compound  space group  case  method  remark  result  measured
Au3Cu2  I4/mmm  Pt substituting for Cu, 1 in 10  hybrid DFT (HSE06)  -  density of states N(E) averaged over approximately E_F ± 0.4 eV 0.220 states/eV per atom  -
D019 WIr3  P63/mmc  substitutional Au impurity at the Ir site (AuIr), 1-in-18 replacement  DFT (r2SCAN)  -  density of states N(E) averaged over approximately E_F ± 0.4 eV 0.581 states/eV per atom  -
Mn2Fe3Al3  Immm  -  hybrid DFT (HSE06)  doubtful: it includes the strain energy of another functional's geometry  E_f 0.66 eV/atom  -
(100) Y2Pd2Au surface  P4/mbm  film 7.4 angstroms in thickness  DFT (r2SCAN)  doubtful  density of states N(E) averaged over approximately E_F ± 0.2 eV 0.486 states/eV per atom  -
ScZnVO4  Imma  neutral V vacancy, 28-atom cell  BEEF-vdW  -  density of states N(E) averaged over approximately E_F ± 0.4 eV 0.243 states/eV per atom; spin polarisation of the electronic states near the Fermi level 98.44 %; net μ_spin per cell 3 Bohr magnetons; maximum spin magnetic moment on a single atom 1.118 Bohr magnetons  -
W2N3 (ditungsten trinitride)  -  substitutional O impurity at the N site (ON) (3-fold site) in a sheet, 1-in-21 replacement  DFT (PBEsol)  -  electron work function 7.05 eV  -
(100) BaMgAu2Zn surface  I-4m2  film 6.5 angstroms in thickness  DFT (r2SCAN)  -  nearest-neighbor distance averaged over all atoms 2.815 Å; height difference between the highest and lowest nuclei in the film 4.282 Å; shortest nearest-neighbor distance 2.658 Å  -
RuAl2  Fddd  substitutional Cu impurity at the Ru site (CuRu), 1-in-8 replacement  DFT (r2SCAN)  -  lattice constant a 4.706 Å; b 7.993 Å; cell parameter along the c axis 8.820 Å; mean dopant–neighbour distance over the 10 closest atoms 2.654 Å; relative change in volume per atom 0.580 %  -
TaNbC2  P-1  neutral C vacancy (VC) (site 3 of 5), supercell of 32 atoms  DFT (PBEsol)  -  density of states N(E) averaged over approximately E_F ± 0.4 eV 0.356 states/eV per atom  -
AgCl (silver monochloride)  R3m  (11-20) face, film 4.2 angstroms in thickness  DFT (r2SCAN)  -  calculated band gap 2.54 eV  bulk AgCl (Fm-3m): band gap 3.2 eV (indirect)
SrCaCr2O8  I-4m2  -  DFT (PBEsol)  doubtful  reciprocal of the direction-averaged inverse hole effective mass 4.930 mₑ  -
(100) VNbO4 surface  Cmm2  film 9.9 angstroms in thickness  BEEF-vdW  -  net magnetization 0.22 Bohr magnetons per atom  -
SrAgO2  P4/mmm  neutral H interstitial (H_i), supercell of 32 atoms  optB88-vdW  -  density of states N(E) averaged over approximately E_F ± 0.4 eV 0.127 states/eV per atom  -
LuVO4 (lutetium vanadate)  C2/c  substitutional Na impurity at the vanadium site (Na_V), 1-in-4 replacement  TASK  -  net μ_spin per cell 4 Bohr magnetons; maximum spin magnetic moment on a single atom 0.716 Bohr magnetons  -
SrPtPd2As  C2/m  -  BLYP  -  density of states N(E) averaged over approximately E_F ± 0.4 eV 0.467 states/eV per atom  -
MnFe2Pt  I4/mmm  -  MACE-MPA-0 (machine-learned potential)  not the ground state; doubtful: it relaxed to a cell whose proportions differ from the given one's by over 8%  elastic stiffness coefficient c44 105.3 GPa; ν_VRH 0.281; longitudinal acoustic velocity (polycrystalline average) 4.648 km/s; v_t (polycrystal) 2.567 km/s; Θ_D (elastic) 362.1 K  -